First-principles data

r²SCAN+rVV10 gives the short-circuited TiN(111)/Pca2_1-Hf0.5Zr0.5O2(001)/TiN(111) heterostructure with each electrode terminated by its Ti plane (8 cation planes thick, ordered alloy, rock-salt TiN strained to fit the film, abrupt single-domain model, polarization counted from cubic fluorite, polarized from bottom to top, with one added O atom in the bottom electrode, one per 79 Å², neutral cell) (remark: not checked against measurements; an electrode reconstructed; the defect may be spread over several sites; the film became distorted at an interface) a d(O–Ti) from the added O to the nearest Ti, relaxed of 2.12 Å and a distance from the added O to the nearest O (after relaxation) of 2.82 Å.